Fe2CoPd3Ni2 in R3m by PET-OMat-S (machine-learned potential) → formation enthalpy 0.04 eV atom⁻¹
Cs5AuO2Se in P4/mmm by DFT (LDA) → formation enthalpy -1.17 eV atom⁻¹
Sr2CoZnO2S2 in P3m1 by DFT (LDA) (remark: doubtful: it includes the strain energy of another functional's geometry) → formation enthalpy -1.82 eV atom⁻¹
Ti2PtNiGe2 in R3m by MACE-MPA-0 (machine-learned potential) → formation enthalpy -0.72 eV atom⁻¹
TiAgCuAl in F-43m by RPA@r²SCAN → formation enthalpy -0.14 eV atom⁻¹
LaRuC2 in Cmcm by DFT-PBEsol → formation enthalpy -0.23 eV atom⁻¹
Tl3SbF6 in R3 by DFT-r2SCAN → formation enthalpy -2.17 eV atom⁻¹
MgTiHgGa in Pmmm by DFT-HSE06 (remark: doubtful: it includes the strain energy of another functional's geometry) → formation enthalpy -0.22 eV atom⁻¹
Ta2Ru3 in C2/m by MACE-MPA-0 (machine-learned potential) → formation enthalpy -0.16 eV atom⁻¹
Rb2BaSiSe4 in I-42m by SG4 → formation enthalpy -1.08 eV atom⁻¹
RaPtCl6 in R-3m by BEEF-vdW → formation enthalpy -1.37 eV atom⁻¹
La4Y2Ge3Se3 in P-1 by DFT-PBEsol → formation enthalpy -1.43 eV atom⁻¹